compound & space group & case & functional & result \\
\hline
NbCu$_2$CoAl$_2$ & Pmma, #51 & -2% uniaxial strain along [010] & hybrid DFT (HSE06) & density of states within about 0.4 eV of the Fermi level 0.375 states/eV per atom; energy relative to the unstrained cell 1.694 meV/atom; uniaxial stress, positive in tension -2.334 GPa \\
SrScS$_2$ & Imma, #74 & P-1 order & AM05 & density of states within about 0.4 eV of the Fermi level 0.446 states/eV per atom \\
ZrB$_{12}$ & Fm$\bar{3}$m, #225 & -1% biaxial strain in the (001) plane & hybrid DFT (HSE06) & density of states within about 0.4 eV of the Fermi level 0.085 states/eV per atom; energy relative to the unstrained cell 2.729 meV/atom; mean in-plane stress, positive in tension -5.762 GPa \\
Mn$_2$Co$_{21}$B$_6$ & Fm$\bar{3}$m, #225 & -1.5% biaxial strain in the (001) plane & DFT (r2SCAN) & density of states within about 0.4 eV of the Fermi level 0.914 states/eV per atom; spin polarisation near the Fermi level -52.13 %; largest spin moment on one atom 3.488 μB \\
CuSbF$_6$ & P$\bar{3}$1c, #163 & - & rev-vdW-DF2 & density of states within about 0.4 eV of the Fermi level 0.548 states/eV per atom; energy relative to the P3m1 structure -46.94 meV/atom \\
In$_2$SnGeGa$_2$Se$_6$ & Amm2, #38 & +2.25% biaxial strain in the (001) plane & hybrid DFT (HSE06) & density of states within about 0.4 eV of the Fermi level 0.345 states/eV per atom \\
NbPt3S3Se5 & P3m1 & +1.5% uniaxial strain along [0001] & r2SCAN+D3(BJ) & density of states within about 0.4 eV of the Fermi level 0.292 states/eV per atom; energy relative to the unstrained cell 0.323 meV/atom; uniaxial stress, positive in tension 0.357 GPa \\
W$_2$CoIr & Pmma, #51 & -1.5% biaxial strain in the (010) plane & DFT (PBEsol) & density of states within about 0.4 eV of the Fermi level 0.759 states/eV per atom; energy relative to the unstrained cell 13.31 meV/atom; mean in-plane stress, positive in tension -10.17 GPa \\
Au$_8$AgSn$_2$ & C2/m, #12 & - & DFT (r2SCAN) & density of states within about 0.4 eV of the Fermi level 0.270 states/eV per atom \\
Mn$_3$STe$_2$ & P3m1, #156 & on the lattice of Zn3STe2 & MS1 & density of states within about 0.4 eV of the Fermi level 0.422 states/eV per atom; spin polarisation near the Fermi level -72.63 %; largest spin moment on one atom 4.467 μB \\
AlGaNAs & Pmm2, #25 & Pmm2 order with 22% unlike pairs & MS0 & density of states within about 0.4 eV of the Fermi level 0.126 states/eV per atom; energy relative to the Pmm2 order with 44% unlike pairs 4.492 meV/atom \\
Zr2TaMoGe2 & Pmc21 & - & vdW-DF-C09 & density of states within about 0.4 eV of the Fermi level 0.341 states/eV per atom \\